## gaseous NiCp⁺, triplet, cation of: (cyclopentadienyl)nickel
ωB97M-V//ωB97X-D3(BJ) results
remark: the singlet is spin-contaminated, so the true gap is probably about twice this
electronic energy of the singlet state with respect to the triplet state: 0.37 eV

## clean Mo(110) compared with amorphous SiO$_2$ with an OH density of 4.1 nm⁻², initial uptake of Mo(CO)6 after the inhibitor C6H6 (100 Pa; a layer with a one-molecule gap in each cell wherever it stays), precursor pressure at the surface 10 Pa
transition-state theory on optB88-vdW//r2SCAN+rVV10 (no better than guessing on published processes) results
remark: r2SCAN+rVV10 missed its lab check on sticking probabilities; first steps on ideal surfaces, not a film's selectivity; one patch of a glass that a learned potential made; the slab has a lower form; this approach missed its lab check on selectivity; uptake on Mo(110) may be too high
log10 of the Mo(110)/SiO$_2$ uptake rate ratio at 150 °C: 7.1
log10 of the Mo(110)/SiO$_2$ uptake rate ratio at 250 °C: 6.6
log10 of the Mo(110)/SiO$_2$ uptake rate ratio at 350 °C: 6.2

## reaction [Cd(H$_2$O)$_7$]²⁺ + C$_2$H$_4$NO$_2$⁻ ⇌ [Cd(C$_2$H$_4$NO$_2$)(H$_2$O)$_4$]⁺ + 3 H$_2$O in aqueous solution, ligand, in any protonation state: glycinate
LC-ωPBE-D3(BJ)/SMD//B3LYP-D4 with no outer waters results
remark: the same calculation in ωB97M-V/SMD missed its lab check; the method's mean absolute error on like measurements is 8.8 log units
common logarithm of the equilibrium binding constant at 25 °C: 15.1

## one scandium atom on free-standing monolayer 1H-WSe$_2$ with one tungsten vacancy, adatom site after deposition from below
r2SCAN+rVV10 results
Sc Bader charge: 1.63 e
Sc magnetic moment (Hirshfeld): 0.07 μ_B
M$_{tot}$: 3 μ_B
closest Sc–Se distance: 2.44 Å

## HfO2 (Pca21), Er on Hf's site
r2SCAN with HSE06 band edges + a polaron self-interaction correction results
remark: a charge may not be stable; such peaks were too low in GaN; this method missed its lab check on levels
luminescence band maximum for radiative capture of an electron by the defect with charge 0: 4.19 eV

## Mg-substituted polar orthorhombic Hf$_{0.5}$Zr$_{0.5}$O$_2$ with Mg on 3.12% of cation sites and 1.56% of the O sites vacant to compensate it, ε = +3% (biaxial), (111) film, Zr$_{16}$Hf$_{15}$MgO$_{63}$ SQS supercell, uniform P reversal, oxygen moving across the cation planes via a Pbcm structure
HSE06 on r2SCAN+rVV10 geometries results
remark: not checked against measurements
activation barrier for ferroelectric switching: 184.7 meV per formula unit

## InGaZnO$_4$ in a low-density amorphous state at 4.75 g/cm³, O atom (bonded to 2 In and 1 Ga; 3.92 Å from the defect) at an O vacancy (charge +2; the missing O was bonded to 1 In, 1 Ga and 1 Zn; nearest metals Ga at 2.1 Å, In at 2.5 Å, Zn at 2.5 Å, In at 3.3 Å and Ga at 3.4 Å)
LAK on r2SCAN geometries results
remark: such values missed their lab check; a learned potential made the glass
¹⁷O C_Q: 4.02 MHz

## the reaction Pt(CO)* → Pt* + CO* on Si-terminated PtSi(011) (axes b < a < c)
RPBE//rev-vdW-DF2 results
barrier height from the adsorbed reactant to the transition state: 1.84 eV

## orthorhombic PbZrO$_3$, Sr$_{\mathrm{Pb}}$, Wyckoff letter h, multiplicity 4, 8-fold coordinated by O, mean bond length 2.73 Å
r2SCAN with HSE06 band edges results
remark: may be too deep; such peaks were too low in GaN
vertical emission energy for radiative hole capture by the -2 state: 2.76 eV

## scission of surface-bound W(CH$_3$)$_3$ into surface-bound W(CH$_3$)$_2$ and CH$_3$ on W(110)
RPBE//rev-vdW-DF2 results
barrier height from the adsorbed reactant to the transition state: 0.22 eV

## cleavage of one H atom from adsorbed CHNH$_2$ to form CNH$_2$* and H* on the Sc/Si termination of ScSi(010) (axes chosen so that c < a < b)
RPBE//rev-vdW-DF2 results
remark: the program warned about an electronic state
barrier height from the adsorbed reactant to the transition state: 1.04 eV

## W(110)/monoclinic HfO$_2$(010)/W(110) with an excess of 5.6 O atoms nm⁻², interstitial N (1.7 Å into the monoclinic HfO2(010) from the electrode's outer plane; nearest its centre are N at 0.0 Å, W at 2.0 Å and Hf at 2.1 Å) in a stack
PBEsol on r2SCAN geometries results
remark: atoms' shifts narrowly missed their lab check; one small model of the interface; atoms move off their sites
defect-induced initial-state W 4f core-level shift for one atom 2.0 Å from the defect center: 0.32 eV
defect-induced initial-state Hf 4f core-level shift for one atom 2.1 Å from the defect center: -0.12 eV
defect-induced initial-state W 4f core-level shift for one atom 2.1 Å from the defect center: -0.02 eV
defect-induced initial-state Hf 4f core-level shift for one atom 2.3 Å from the defect center: -0.34 eV
defect-induced O 1s BE shift without final-state effects (one atom 2.6 Å from the defect center, lower signed value of the 2 site types there): -0.21 eV
defect-induced O 1s core-level binding energy shift (initial-state approximation, single atom at 2.6 Å from the defect centre, higher-valued of 2 groups there): -0.05 eV

## amorphous MoO$_3$ with 4.1 × 10¹⁴ OH/cm² (model of Mo native oxide), reaction O-H* + MoO2Br2 → O-MoOBr2(OH)*, lateral cell area: 1.46 nm²
optB88-vdW//r2SCAN+rVV10 results
remark: r2SCAN+rVV10 missed its lab check on barriers; from a constrained structure, not a true saddle; one patch of a glass that a learned potential made
activation energy E$_a$ referenced to the adsorbed state: 0.51 eV
apparent activation energy relative to the separated reactants: -0.49 eV

## third transition state in the aqueous cleavage of the Si-Si bond of Si(OSiH3)2(SiH3)-SiH3 (a cluster model of silicon under its native oxide) by F⁻, 3 further explicit waters, etchant at 1 mol/L, associative path; at this point: H transfer
B3LYP-D4/C-PCM results
Si–Si distance to the leaving group: 3.940 Å
abs(ν$_{imag}$): 1339 cm⁻¹

## atomic P adlayer on Co/Si-terminated CoSi$_2$(110), simulation cell of 1.21 nm² in the surface plane
RPBE//rev-vdW-DF2 results
remark: not checked against measurements; lies above a mixture of thinner and denser layers in rev-vdW-DF2
average formation energy per adsorbate at a coverage of 7.4 nm⁻², relative to gas-phase PH$_3$ and H$_2$: -0.46 eV

## decomposition of surface-bound CH$_3$C to surface-bound CH$_2$C and hydrogen adatom on Mo(110)
r2SCAN+rVV10//rev-vdW-DF2 results
remark: not checked against measurements
reaction energy with each species adsorbed separately: -0.20 eV

## β-Si$_3$N$_4$(0001) with 6.0 OH/nm² and 6.0 NH/nm², reaction N-H* + MoOF4 → N-MoOF3* + HF, lateral cell area: 1.50 nm²
HSE06-D3(BJ)//r2SCAN+rVV10 results
remark: r2SCAN+rVV10 missed its lab check on barriers; a lower path may exist; the slab has a lower form
apparent activation energy relative to the separated reactants: 1.30 eV

## the gas-phase ion-pair formation e⁻ + CF3CH2OH → OCH2CF3⁺ (rearranged) + H⁻ + e⁻, parent molecule: 2,2,2-trifluoroethanol
ωB97M-V//ωB97X-D3(BJ) results
remark: not checked against measurements
thermodynamic threshold energy at 0 K: 11.49 eV

## gas-phase reaction MoCl5(OH) → MoCl5 + OH
PBE0-D3(BJ) results
remark: not checked against measurements
bond strength as the dissociation enthalpy at T = 298 K: 185.0 kJ/mol
entropy change of the reaction at 298 K and 1 bar: 151 J/(mol K)

## (101) surface of α-cristobalite SiO$_2$ with a single-silanol density of 4.9 nm⁻², C atom (in C8H18MoN2; bonded to N and 3 C; one of 2 alike) of the adsorbed product of the step O-Mo(NtBu)2(NMe2)* + H → O-Mo(NtBu)2* + HNMe2 (earlier: Mo(NtBu)2(NMe2)2 binds at O-H and loses NMe2 as HNMe2), adsorbed at a surface density of 0.61 × 10¹⁴ per cm²
PBEsol ΔSCF on r2SCAN+rVV10 geometries results
remark: its lab check passed, but had no case like this; the product may have lower forms
C 1s binding energy (referenced to the vacuum level of the adsorbate-free surface, calibrated to one measured line): 291.23 eV

## H-terminated Si(100)-(2×1), one H per dimer atom, etch step Cl2(g) → Cl (on a further Si) + Cl (on the site's own Si and its neighbour Si), with the surface's Si-Si parted (the first reaction of Cl2 near the Si-H end group's bond of (*Si)2(*SiH)SiH), lateral cell area of 1.18 nm²
rev-vdW-DF2//r2SCAN+rVV10 results
remark: r2SCAN+rVV10 missed its lab check on barriers; another bond may react more easily
activation energy E$_a$, referenced to the adsorbed state: 0.27 eV
E$_{TS}$ relative to the separated reactants: -0.02 eV
activation barrier in the reverse direction: 1.52 eV
max_(i<j) (E$_j$ − E$_i$) along the reaction path: 0.27 eV

## HCOOH adsorbed on bare monoclinic WO3(001), coverage 0.92 per nm², intact
RPBE-D3//r2SCAN+rVV10 results
adsorption energy, defined as E(adsorbate/surface) − E(surface) − E(free adsorbate): -0.69 eV

## isolated neutral Ne–Ne atom pair, lowest electronic state found, head-on collision, vs. center-of-mass energy
scalar-relativistic MP2 results
remark: the same calculation in r2SCAN missed its lab check on noble gases' repulsion below 80 eV
apsis of the collision at 1 eV: 1.786 Å
apsis of the collision at 3 eV: 1.550 Å
apsis of the collision at 10 eV: 1.289 Å
apsis of the collision at 30 eV: 1.047 Å
apsis of the collision at 100 eV: 0.690 Å
apsis of the collision at 300 eV: 0.4828 Å

## Nb4B3C2 (Cmcm), r2SCAN structure, axes c < a < b
r2SCAN + SOC results
areal ballistic conductance for transport normal to the (111) plane: 0.409 ×10¹⁵ S/m²

## AlMe3 adsorbed on amorphous Al2O3 with 7.2 OH per nm², coverage 0.90 per nm², reacted: split into AlC2H6 (on O) and CH3 (on Al), 1 Al-C bond opened
HSE06-D3//r2SCAN+rVV10 results
remark: not checked against measurements; one small patch, and a learned potential made the glass; counts from the monomer, though the vapour can be largely dimers; the surface is metastable, as it has a lower form; other products may be lower
reactive chemisorption energy, gas-phase reference (negative = exothermic): -1.95 eV

## F⁻ production by DEA to gas-phase TiF$_2$ with TiF as the neutral fragment
CCSD(T)//ωB97X-D3(BJ) results
remark: not checked against measurements
thermodynamic threshold energy at 0 K: 3.24 eV

## α-AlF$_3$(11$\bar{2}$0), reaction Al* + F* + SiH4(g) → AlH* + SiH3F(g) at a top Al atom (originally bonded to 5 F), lateral cell area of 1.39 nm²
HSE06-D3(BJ)//r2SCAN+rVV10 results
remark: not checked against measurements
reaction energy of the ligand's uptake: 0.57 eV

## reaction AsOCl$_3$(g) → AsCl$_3$(g) + O(g)
r2SCAN-D4//ωB97X-D3(BJ) results
remark: not checked against measurements
dissociation energy at 0 K: 3.07 eV

## PH$_3$ adsorbed on θ-CuAl$_2$(001) with Al termination
optB88-vdW//rev-vdW-DF2 results
remark: the same calculation in rev-vdW-DF2 missed its lab check on binding energies
adsorption Gibbs free energy ΔG$_{ads}$(T, p) at T = 200 °C and p = 10 Pa, harmonic approximation: 0.57 eV
adsorption Gibbs free energy ΔG$_{ads}$(T, p) at T = 300 °C and p = 10 Pa, harmonic approximation: 0.78 eV
adsorption Gibbs free energy ΔG$_{ads}$(T, p) at T = 400 °C and p = 10 Pa, harmonic approximation: 0.99 eV

## non-crystalline In–Ga–Zn oxide with [In]:[Ga]:[Zn] = 5:1:3, Zn atom (bonded to 4 O; 3.37 Å from the defect) at interstitial H (charge -1; as a hydroxyl; nearest metals Ga at 2.4 Å, Ga at 2.5 Å, In at 2.6 Å, Zn at 3.0 Å and In at 3.1 Å)
HSE06 on r2SCAN geometries results
remark: such values missed their lab check; a learned potential made the glass; it may ionize in a larger cell; metals trap two of the electrons, and in HSE06 such forms are almost never as stable as charge +1; includes a lasting rearrangement of the glass
zinc-67 quadrupolar coupling C_Q: 15.5 MHz

## Ru(0001), with a quarter layer of O in hcp hollows (2×2), surface Ru atom (bonded to O and 9 Ru, and to C and Cr of the adsorbate; 1.0 Å below the adsorbate-free surface's top heavy atom; one of 2 alike) beside reacted Cr(CO)6 (split into C5CrO5 (on Ru) and CO (on Ru)), coverage 0.99 per nm²
r2SCAN on r2SCAN+rVV10 geometries results
remark: other products may be lower
Q$_{Bader}$ of Ru (ground state): 0.22 e
Bader charge of Ru with the core hole (hole charge included): -0.09 e

## HfO2/SiO2 on Si(001), O atom (bonded to 2 Si at 1.62 Å with an angle of 147°; 3.4 Å from the defect's centre; 2.5 Å into the amorphous SiO2 from the Si/SiO2 interface at the channel's upper face) at a Si dangling bond (backed by two Si and one O) with added CH3 (charge 0; 0.2 Å into the amorphous SiO2 from the Si/SiO2 interface at the channel's upper face) in a stack
PBEsol ΔSCF on HSE06 geometries results
remark: atoms' shifts narrowly missed their lab check; one small model of the interface
O 1s core-level shift (CLS) referenced to the mean binding energy within the a-SiO$_2$ on the channel's upper side in the absence of the defect: 0.02 eV
initial-state part of the O 1s shift (relative to the mean line inside the amorphous SiO2 on the channel's upper face without the defect): 0.04 eV
final-state (screening) part of the O 1s shift (relative to the mean line inside the amorphous SiO2 on the channel's upper face without the defect): -0.02 eV